According to WC, hexagonal ordered Si0.5Ge0.5O2 (No. 173) (remark: doubtful: it includes the strain energy of another functional's geometry) has an alloy formation enthalpy from the P6322 parent compounds SiO2 and GeO2 of 12.23 meV/atom.